compound & space group & functional & theoretical onset–gap separation (E$_{onset}$ − E$_{gap}$) [eV] & direct optical absorption onset E$_{onset}$ at 10 μm⁻¹ [eV] & direct-transition absorption coefficient α(589 nm) [per μm] & maximum theoretical PV efficiency for a 0.5-micrometer-thick absorber (direct absorption only) [%] \\
\hline
K$_{2}$EuNb$_{5}$O$_{15}$ & Pbam, orthorhombic & r²SCAN shifted to the HSE06 gap & 0.33 & 3.68 & 0.00 & 5.9 \\